Calculations on Zr diffusion along the Σ13 (320)[001] symmetric tilt grain boundary in fcc Cu with RPBE (remark: the same calculation in r2SCAN missed its lab check) yield an energy of substitutional Zr relative to the lowest-energy Zr configuration there of 0.00 eV, an energy of the Zr_Cu–V_Cu pair relative to the most stable Zr state there of 0.02 eV and an excess energy of interstitial or interstitialcy Zr over the most favorable Zr state there of 0.06 eV.